Calculated properties

Task: estimate the PBE+D3(BJ) result for VSnSe4 (P-3m1, no. 164).
Answer: DOS near EF (about ±0.2 eV) 0.436 states/eV per atom, near-EF spin polarization 69.96 % and highest spin moment of any atom 1.283 μB

Q: What does DFT (PBE) give for HfZrCN (R3m, no. 160) (ε_biax = +3% in the (0001) plane)?
A: The DOS near EF (about ±0.2 eV) is 0.242 states/eV per atom and the average Fermi velocity is 8.366 10⁵ m/s.

Q: What does RPBE give for TiHfSi2 (Pmmm, no. 47)?
A: The DOS near EF (about ±0.2 eV) is 0.489 states/eV per atom and the average Fermi velocity is 4.549 10⁵ m/s.

Q: What does DFT (PBEsol) give for L12-ordered Au3Cu (+1% uniaxial strain parallel to [001]) (remark: doubtful)?
A: The DOS near EF (about ±0.2 eV) is 0.317 states/eV per atom.

Q: What does r2SCAN meta-GGA give for AuAg2CuIn (R3m, no. 160)?
A: The DOS near EF (about ±0.2 eV) is 0.281 states/eV per atom.

Q: What does DFT (PBE) give for Y2FeAlO6 (P4/mmm)?
A: The DOS near EF (about ±0.2 eV) is 0.250 states/eV per atom and the near-EF spin polarization is -59.30 %.

Q: What does DFT-LDA give for NbFeN2 (P-4m2) (remark: doubtful)?
A: The DOS near EF (about ±0.2 eV) is 0.837 states/eV per atom and the average Fermi velocity is 2.552 10⁵ m/s.

Task: estimate the WC result for Sr2N (strontium subnitride) (R-3m, no. 166) (+1.6% uniaxial strain parallel to [0001]).
Answer: DOS near EF (about ±0.2 eV) 0.280 states/eV per atom, average Fermi velocity 5.282 10⁵ m/s, E(ε) − E(0) 1.213 meV atom⁻¹ and tension-positive uniaxial stress 0.902 GPa